Calculated properties

Crystal & Symmetry & System & Theory & Workfunction [eV] \\
\hline
Ce$_3$TiSb$_5$ & No. 193 & (10$\bar{1}$1)-oriented surface, outermost layer Ce, subsurface Sb & r2SCAN+rVV10 & 3.62 \\